Calculated properties

1. BiSbTe2S (P2/m): rVV10 (remark: doubtful: the gap is so narrow that the bands may be crossed or inverted) calculated minimum direct band gap 0.054 eV